First-principles data

Q: What does harmonic transition-state theory on r2SCAN+rVV10//rev-vdW-DF2 give for cyclo[C(CHCH3)CHCHCHCHCH](ads) + O(ads) → cyclo[C(CHCH2)CHCHCHCHCH](ads) + OH(ads) on Ru(10-11) (remark: the same calculation in rev-vdW-DF2 missed its lab check on barriers)?
A: The log10 k_fwd (s⁻¹ per site, unit coverages) at 200 °C is 0.3, the log10 k_fwd (s⁻¹ per site, unit coverages) at 300 °C is 2.5, the log10 k_fwd (s⁻¹ per site, unit coverages) at 400 °C is 4.0 and the base-10 logarithm of the per-site reverse rate constant in s⁻¹ at 300 °C and unit coverages is 1.9.

Q: What does harmonic transition-state theory on optB88-vdW//rev-vdW-DF2 give for MoF6* + H* → MoF5* + HF* over Mo(110) at an H precoverage of 10.7 per nm² (1.12 nm² surface supercell) (remark: the same calculation in rev-vdW-DF2 missed its lab check on clean surfaces' barriers; a bond is so stretched that an adsorbate may be little more than its pieces; an adsorbed state may be short-lived; a ligand has nearly left the adsorbed molecule; may be too fast, as any rise to the separated fragments isn't counted)?
A: The log10 k_fwd (s⁻¹ per site, unit coverages) at 200 °C is -1.5, the log10 k_fwd (s⁻¹ per site, unit coverages) at 300 °C is 1.0 and the log10 k_fwd (s⁻¹ per site, unit coverages) at 400 °C is 2.7.

Q: What does harmonic transition-state theory on rev-vdW-DF2 give for acac(ads) + H2O(ads) → Hacac(ads) + OH(ads) on Rh(211) (Hacac: acetylacetone (enol), acac: acetylacetonate) (remark: this method missed its lab check on barriers)?
A: The log10 k_fwd (s⁻¹ per site, unit coverages) at 200 °C is 9.8, the log10 k_fwd (s⁻¹ per site, unit coverages) at 300 °C is 10.1, the log10 k_fwd (s⁻¹ per site, unit coverages) at 400 °C is 10.3 and the base-10 logarithm of the per-site reverse rate constant in s⁻¹ at 300 °C and unit coverages is 9.9.

Task: estimate the harmonic transition-state theory on r2SCAN+rVV10//rev-vdW-DF2 result for the reaction Zn(C2H5)(acac)* → Zn(acac)* + C2H5* on Ir(111) (acac: acetylacetonate) (remark: the same calculation in rev-vdW-DF2 missed its lab check on barriers).
Answer: base-10 logarithm of the forward reaction rate constant in s⁻¹ at 200 °C 11.7, base-10 logarithm of the forward reaction rate constant in s⁻¹ at 300 °C 12.1, base-10 logarithm of the forward reaction rate constant in s⁻¹ at 400 °C 12.3, base-10 logarithm of the per-site reverse rate constant in s⁻¹ at 300 °C and unit coverages 10.2 and log10 of the reaction probability per gas-surface collision at 300 °C 0.0

Q: What does harmonic transition-state theory on r2SCAN+rVV10//rev-vdW-DF2 give for the reaction NiCl2* + SiI3* → NiCl* + SiClI3* on Ni/Si-terminated NiSi(111) (remark: the same calculation in rev-vdW-DF2 missed its lab check on barriers; further bonds break past the saddle)?
A: The log10 k_fwd (s⁻¹ per site, unit coverages) at 200 °C is 0.7, the log10 k_fwd (s⁻¹ per site, unit coverages) at 300 °C is 2.9 and the log10 k_fwd (s⁻¹ per site, unit coverages) at 400 °C is 4.4.

Q: What does harmonic transition-state theory on optB88-vdW//rev-vdW-DF2 give for the bond scission of adsorbed SiH3SiHSiH3 that gives SiH3SiH* and SiH3* on Si-terminated C54-type TiSi2(111) (remark: the same calculation in rev-vdW-DF2 missed its lab check on barriers; the saddle has no imaginary mode on a rigid slab)?
A: The base-10 logarithm of the forward reaction rate constant in s⁻¹ at 200 °C is 5.2, the base-10 logarithm of the forward reaction rate constant in s⁻¹ at 300 °C is 6.1, the base-10 logarithm of the forward reaction rate constant in s⁻¹ at 400 °C is 6.7 and the base-10 logarithm of the per-site reverse rate constant in s⁻¹ at 300 °C and unit coverages is 6.1.

Task: estimate the harmonic transition-state theory on optB88-vdW//rev-vdW-DF2 result for the reaction CH3OH* → CH3* + OH* on Ni(111) (remark: the same calculation in rev-vdW-DF2 missed its lab check on barriers).
Answer: base-10 logarithm of the forward reaction rate constant in s⁻¹ at 200 °C -3.6, base-10 logarithm of the forward reaction rate constant in s⁻¹ at 300 °C -0.7, base-10 logarithm of the forward reaction rate constant in s⁻¹ at 400 °C 1.3, base-10 logarithm of the per-site reverse rate constant in s⁻¹ at 300 °C and unit coverages -6.0 and log10 of the reaction probability per gas-surface collision at 300 °C -11.6

Task: estimate the harmonic transition-state theory on r2SCAN+rVV10//rev-vdW-DF2 result for dissociation of adsorbed CH3CH2CH2CH2 into CH3CH2CH2CH* and H* on Al-terminated RuAl(100) (remark: the same calculation in rev-vdW-DF2 missed its lab check on barriers).
Answer: base-10 logarithm of the forward reaction rate constant in s⁻¹ at 200 °C -5.8, base-10 logarithm of the forward reaction rate constant in s⁻¹ at 300 °C -2.6, base-10 logarithm of the forward reaction rate constant in s⁻¹ at 400 °C -0.2 and base-10 logarithm of the per-site reverse rate constant in s⁻¹ at 300 °C and unit coverages 5.9

Q: What does harmonic transition-state theory on rev-vdW-DF2 give for the surface reaction CH3C(C)CH3(ads) → CH3C(C)CH2(ads) + H(ads) on the Mo/N-terminated (001) plane of β-Mo2N (remark: this method missed its lab check on barriers)?
A: The base-10 logarithm of the forward reaction rate constant in s⁻¹ at 200 °C is 6.3, the base-10 logarithm of the forward reaction rate constant in s⁻¹ at 300 °C is 7.4, the base-10 logarithm of the forward reaction rate constant in s⁻¹ at 400 °C is 8.2 and the base-10 logarithm of the per-site reverse rate constant in s⁻¹ at 300 °C and unit coverages is 5.4.

Task: estimate the harmonic transition-state theory on r2SCAN+rVV10//rev-vdW-DF2 result for the elementary step NH2* + O* → NH* + OH* on Al/Co-terminated CoAl(110) (remark: the same calculation in rev-vdW-DF2 missed its lab check on barriers; a lower minimum lies just before the saddle; the slab's lower magnetic state isn't used).
Answer: log10 k_fwd (s⁻¹ per site, unit coverages) at 200 °C 5.3, log10 k_fwd (s⁻¹ per site, unit coverages) at 300 °C 6.7 and log10 k_fwd (s⁻¹ per site, unit coverages) at 400 °C 7.6

Q: What does harmonic transition-state theory on rev-vdW-DF2 give for SiF(a) → F(a) + Si(a) on the Mo3Si(110) surface terminated by Si (remark: this method missed its lab check on barriers)?
A: The base-10 logarithm of the forward reaction rate constant in s⁻¹ at 200 °C is 7.6, the base-10 logarithm of the forward reaction rate constant in s⁻¹ at 300 °C is 8.5, the base-10 logarithm of the forward reaction rate constant in s⁻¹ at 400 °C is 9.1 and the base-10 logarithm of the per-site reverse rate constant in s⁻¹ at 300 °C and unit coverages is 7.4.

Q: What does harmonic transition-state theory on rev-vdW-DF2 give for dissociation of adsorbed CH3 into CH2* and H* on Al-terminated Al3Ta(110) (remark: this method missed its lab check on barriers)?
A: The base-10 logarithm of the forward reaction rate constant in s⁻¹ at 200 °C is -2.6, the base-10 logarithm of the forward reaction rate constant in s⁻¹ at 300 °C is 0.0, the base-10 logarithm of the forward reaction rate constant in s⁻¹ at 400 °C is 1.8 and the base-10 logarithm of the per-site reverse rate constant in s⁻¹ at 300 °C and unit coverages is 5.4.